DFT results

Si–N bond cleavage by aqueous H2PO4⁻ in the silicon nitride cluster model Si(OH)F2-NHSiH3, 3 further explicit waters, etchant at 1 mol/L, associative path by LC-ωPBE-D3(BJ)/SMD//B3LYP-D4 (remark: this method missed its lab check) → Gibbs free energy of the reactant complex relative to the separated reactants at 25 °C 1.6 kJ mol⁻¹, Gibbs free energy change at 25 °C from the separated reactants to transition state 1 (Si-O bond-forming step) 11.9 kJ mol⁻¹, free energy of intermediate 1 (adduct) at 25 °C with respect to the separated reactants 0.5 kJ mol⁻¹, relative Gibbs energy of TS2 (hydrogen transfer, 25 °C, separated reactants as zero) 15.6 kJ mol⁻¹, free energy of intermediate 2 (an adduct) with respect to the isolated reactants at 25 °C -9.4 kJ mol⁻¹, ΔG(separated reactants → Si-N cleavage TS3) at 25 °C 11.9 kJ mol⁻¹
3C-SiC [F-43m], B on C's site, net spin 2 μB at charge +1 and 1 μB at charge 0 by HISS (remark: such values missed their lab check) → FWHM at 0 K of the luminescence from electron capture by a centre of charge +1 0.47 eV
a-In–Ga–Zn–O with cation ratio In:Ga:Zn = 5:1:6, O atom (bonded to 2 In and 1 Zn; 3.83 Å from the defect) at interstitial H (charge +1; as a hydroxyl; nearest metals In at 2.5 Å, In at 2.6 Å, In at 2.7 Å, Ga at 2.7 Å and Zn at 3.0 Å) by r²SCAN (remark: such values missed their lab check; a learned potential made the glass) → ¹⁷O quadrupole coupling C_Q (eQV_zz/h) 3.41 MHz, EFG asymmetry parameter η 0.65
α-cristobalite SiO2(101) slab with 4.9 single Si–OH groups per square nanometer of surface, reaction O-Y(C5H5)2* + H2O → O-Y(C5H5)(OH)* + CpH (co-reactant's ligand exchange; following O-H* + YCp3 → O-Y(C5H5)2* + CpH; the grafted Y is bonded to one O and one OH of the surface), 1.63 nm² cell by HSE06-D3(BJ)//r²SCAN+rVV10 with a ωB97M-V cluster correction (remark: r2SCAN+rVV10 missed its lab check on barriers) → activation energy from the adsorbed state 1.28 eV, relative energy of the TS (separated reactants = 0) 0.26 eV, back-reaction barrier from the surface-bound products 0.49 eV
F on O's site in amorphous InGaZnO4 of low density (4.75 g/cm³), at an O site originally bonded to In at 2.11 Å, In at 2.14 Å, In at 2.26 Å by DD-PBE0 (remark: a learned potential made the glass; not checked against measurements; one site in one model) → Fermi level, counted upwards from the conduction band minimum, at which the ion takes two electrons and parts into a neutral O vacancy and a distant ion (charge +1) -0.36 eV
amorphous In-Ga-Zn oxide (In:Ga:Zn = 1:4:1), Ga atom (bonded to 5 O; 3.73 Å from the defect) at an O vacancy (charge +2; the missing O was bonded to 3 Ga; nearest metals Ga at 2.4 Å, Ga at 2.7 Å, Ga at 2.9 Å, Ga at 3.3 Å and Ga at 3.5 Å) by LAK on r²SCAN geometries (remark: such values missed their lab check; a learned potential made the glass) → ⁷¹Ga QCC (C_Q) -10.5 MHz
NO adsorbed on Ru(0001) precovered with 1.3 dmbd per nm², 1.59 nm² cell, dmbd: 2,3-dimethylbutadiene by optB88-vdW//rev-vdW-DF2 (remark: the same calculation in rev-vdW-DF2 missed its lab check on clean surfaces) → binding energy to the surface (negative if bound) -2.94 eV
m-HfO2, complex formed by a sulfur dopant on an oxygen site and a carbon dopant on an oxygen site, charge -1, spin 1/2, on the O site with 4 Hf at a mean 2.20 Å and the O site with 3 Hf at a mean 2.08 Å, about C1 symmetry, nucleus: Hf with 6 O at 2.08 to 2.31 Å and 1 C at 2.17 Å, 2.17 Å from the atom with the most spin by HSE06 (remark: this charge is never the stable one; the isotropic part lacks core polarization) → A_iso(¹⁷⁷Hf) 187 MHz, dipolar ¹⁷⁷Hf hyperfine coupling constant T (A∥ = a_iso + 2T) 14.3 MHz
isolated Ta adatom on Al(110) by r²SCAN+rVV10 (remark: the adatom is metastable, as it's lower once it enters or rearranges the surface) → d_min(adatom–Al) at the lowest-energy adsorption site 2.56 angstrom, height h at the preferred adsorption site, above the top atom of the clean surface 0.95 angstrom, net atomic charge from Bader analysis at the most stable site -1.73 e, abs(μ_spin) on the adatom (Hirshfeld, lowest site) 0.00 μ_B
B1 MgO, hydrogen interstitial defect, net spin 1 μB at charge 0 and 0 μB at charge -1 by r²SCAN + one-dimensional multiphonon theory with HSE06 coupling (remark: one charge is never the lowest (negative U); such values missed their lab check badly, and real capture can be far faster) → σ_n(T = 300 K) for direct multiphonon capture of an electron at a defect of charge 0 5.2e-14 cm²
amorphous SiOC (9 at.% C, no H, modeled as Si42C10O64), reaction Si-C + HBr → Si-Br + H-C of one molecule with one Si-C bond, at one 1.85 Å bond picked as typical, with the attacked Si bonded to 3 O and 1 C, and the leaving C to 4 Si at angles of 106°, 114° and 122° to the bond, at the transition state by r²SCAN+rVV10 (remark: the glass is a bond-switching model; the highest of 3 saddles; a higher saddle may lie on the way; the search may have missed a lower form) → Bader charge on the attacked Si atom 3.16 e, leaving C Bader charge -2.21 e, partial charge (Bader) on the molecule's Br -0.75 e, Bader charge on the transferred H atom 0.12 e
a-In–Ga–Zn–O with cation ratio In:Ga:Zn = 5:1:3, O atom (neighbours Zn at 2.02 Å (which has 5 O), In at 2.03 Å (5 O), In at 2.05 Å (6 O)), defect-free, quenched sample 5 by r²SCAN (remark: not checked against measurements; a learned potential made the glass) → O 1s XPS binding energy shift (initial-state approximation) referenced to the mean of all O sites in the defect-free film -0.31 eV
dmap adsorbed on Al/Cu-terminated η2-CuAl(001) (axes b < c < a), dmap: 1-dimethylamino-2-propoxide by RPBE//rev-vdW-DF2 (remark: the same calculation in rev-vdW-DF2 missed its lab check) → ΔE_form (ref. CH4(g), H2O(g), NH3(g), H2(g)) 4.57 eV
the reaction SiH2I2* → SiH2I* + I* on Si-terminated tetragonal MoSi2(112) precovered with 19.4 Mo per nm², 1.24 nm² cell by RPBE//rev-vdW-DF2 (remark: the surface itself rearranges; the layer rearranges into a lower form than its reference; an adsorbed state may be short-lived; the path may rise further; only an estimate, as no saddle converged; a reactant or product has no intact minimum; further bonds break past the saddle) → reverse E_a relative to isolated adsorbed products 3.75 eV
rhombohedral perovskite LaAlO3, calcium dopant on a lanthanum site, net spin 2 μB at charge +1 and 1 μB at charge 0 by DD-r²SCAN → (+1/0) level relative to the valence band maximum 0.54 eV, (+1/0) level's depth below the conduction band minimum 5.71 eV
amorphous In-Ga-Zn oxide (In:Ga:Zn = 3:2:1), In atom (neighbours O at 2.08, 2.11, 2.13, 2.31 and 2.41 Å; H at 1.94 Å; nearest metal In at 3.12 Å; 1.94 Å from the defect) at an O vacancy holding two H (charge +2; as one H on metal and a hydroxyl; the missing O was bonded to 3 In and 1 Ga; nearest metals In at 2.1 Å, In at 2.2 Å, Ga at 2.4 Å, In at 2.4 Å and Ga at 3.7 Å) by LAK ΔSCF on r²SCAN geometries (remark: not checked against measurements; a learned potential made the glass; without the cell's charged background, about 0.2 eV higher per unit of positive charge) → ΔE_B(In 3d) with respect to the pristine-film In average 0.14 eV
the gas-phase ion-pair formation e⁻ + Zr(NHtBu)(OMe)3 → Zr(OMe)3⁻ + NHtBu⁺ (rearranged) + e⁻ by r²SCAN-D4//ωB97X-D3(BJ) (remark: not checked against measurements) → thermodynamic threshold energy at 0 K 8.64 eV
an extra Mo atom in amorphous Y2Si2O7, charge +5, mean over cells' lowest sites by r²SCAN (remark: a learned potential made the glass) → net Bader charge of Mo 2.62 e, total magnetic moment 1 μ_B
breaking of the Al-O bond in a cluster model of Al2O3, Al(OH)F(H2O)-OAl(OH)2(H2O), on reaction with H3PO4 in the aqueous phase, 3 further explicit waters, etchant at 1 mol/L, a path on which the metal first binds the new group by ωB97M-V/SMD//B3LYP-D4 (remark: this method missed its lab check; the metal has fewer neighbors than in many solids, so may react far more easily than its film; the metal may hold too few waters; ωB97M-V's barriers on metals are below measured ones; forms with a further bridge, which can be much lower, were left out) → gas-phase electronic energy term in the Gibbs free energy barrier ΔG‡ at 25 °C 134.1 kJ mol⁻¹, solvation part of ΔG_act (continuum model, T = 25 °C) -74.4 kJ mol⁻¹, zero-point component ΔE_ZPE of the Gibbs activation energy at 25 °C -1.1 kJ mol⁻¹, thermal enthalpy correction to ΔG‡ (excluding ZPE) at 25 °C -3.2 kJ mol⁻¹, entropy term (-TΔS) of the free energy barrier at 25 °C 5.7 kJ mol⁻¹
an adlayer of chd on Rh(100), 1.16 nm² cell, chd: 1,3-cyclohexadiene by RPBE//rev-vdW-DF2 (remark: not checked against measurements; at best metastable in rev-vdW-DF2; a forced packing, past saturation) → E_ads per adsorbate at 5.2 nm⁻² (average, negative = bound) 1.63 eV
isolated Pt_ad on H:Ge(100)-(2×1) (one Ge–H bond per dimer atom) by r²SCAN+rVV10 (remark: this method missed its lab check on metal adatoms; a lower site may have been missed; one such structure, met by chance) → E_ads relative to the isolated atom, incorporated or surface-restructured configuration -5.016 eV
interstitial H in amorphous In-W-Zn oxide (In:W:Zn = 3:1:2), 155-atom sample no. 2 by r²SCAN + transition-state theory (remark: a learned potential made the glass; not checked against measurements) → H/D diffusivity ratio, D_H/D_D, at 100 °C 1.5, H/D diffusivity ratio, D_H/D_D, at 200 °C 1.5, H/D diffusivity ratio, D_H/D_D, at 300 °C 1.5, H/D diffusivity ratio, D_H/D_D, at 400 °C 1.5
elementary step SiHCl3* → SiCl3* + H* on the Si termination of Mo3Si(110) at 14.8 nm⁻² F precoverage, 1.35 nm² cell by harmonic transition-state theory on rev-vdW-DF2 (remark: this method missed its lab check on clean surfaces' barriers; the surface itself rearranges; the layer rearranges into a lower form than its reference; the layer has a lower arrangement that the search missed; counts from the reactant's rearranged layer; the top may be too high, as its layer is in a higher form than the reactant's; may include a further rebuilding of the surface; the barrier may be too low, as DFT didn't follow the whole path) → decadic logarithm of the forward rate coefficient in s⁻¹ at 200 °C -2.9, decadic logarithm of the forward rate coefficient in s⁻¹ at 300 °C -0.4, decadic logarithm of the forward rate coefficient in s⁻¹ at 400 °C 1.4
an O vacancy with added N near the interface of amorphous Al2O3 on β-Ga2O3(-201), 0.7 Å into the amorphous Al2O3 from interface 2 by HSE06 (remark: one site in one model) → total spin magnetic moment (q = +5) 0.00 μ_B, nearest-neighbor distance of the N atom, to O, charge state +5 1.180 angstrom, q_IAO(N), charge state +5 0.40 e